## tungsten mononitride (WN) (space group Pm3̄m, No. 221), W-site Ta, chemical-potential range limited by precipitation of the pure elements or by vacancies forming spontaneously, without other compounds as competing phases
PBEsol on r2SCAN geometries results
remark: not checked against measurements
solution energy (W-rich, Ta from bulk Ta): -0.95 eV
solution energy (N-rich, Ta from bulk Ta): -2.05 eV